VCo (Pm3̄m, cubic), (111) facet by r2SCAN meta-GGA -> E_vac − E_F 3.62 eV